r²SCAN gives a substitutional Mg impurity at the Al site (Mg_Al) in Ru2Al3 (No. 139) (lowest-energy inequivalent site) a QTAIM atomic charge q(Mg) of 1.59 e, a magnetic moment on the Mg atom of 0 μB, a trace of the relaxation volume tensor of 2.9 Å^3, a closest Mg-Ru contact of 2.59 Å and a closest Mg-Al contact of 2.72 Å.
r2SCAN on r2SCAN+rVV10 geometries predicts that a surface Mg atom (bonded to 5 O; 1.1 Å below the adsorbate-free surface's top heavy atom) beside intact adsorbed SiH2Cl2 on MgO(111) after surface hydroxylation, with 13.1 OH/nm² in bridging positions (1.09 nm⁻² coverage) (remark: at best metastable, as a reacted form is lower; a bond of the surface opens) has a Bader charge on Mg in the ground state of 1.67 e and a net Bader charge of the core-ionized magnesium atom, core-hole charge included of 2.29 e.
r²SCAN gives interstitial Mg in Nb2N (P-31m) a QTAIM atomic charge q(Mg) of 1.40 e, a magnetic moment on the Mg atom of 0 μB, a trace of the relaxation volume tensor of 19.2 Å^3 and a closest Mg-Nb contact of 2.37 Å.
r²SCAN predicts that Mg on Sc's site next to Mg on Sc's site in cubic Sc2O3 (Ia-3) (charge 0, on the Sc site with 6 O at 2.08 to 2.16 Å and the Sc site with 6 O at 2.12 Å, atom: Mg with 6 O at 2.04 to 2.10 Å, part of the defect) has a ground-state Bader charge of Mg of 1.68 e.